Computed values

CoCuPd8 (Cmmm), at 3 GPa by PBEsol => calculated band gap 0.00 eV
S3 Zr1 (P2₁/m), +2% uniaxial strain parallel to [100] by rVV10 => lowest optical phonon at the zone centre (negative if imaginary) 75.34 cm⁻¹
Au1 Na1 S3 (C2/c) by HSEsol => calculated band gap 2.29 eV
N2 Ti1 Y1 (C2/m) by PBEsol => density of states within about 0.4 eV of the Fermi level 0.322 states/eV per atom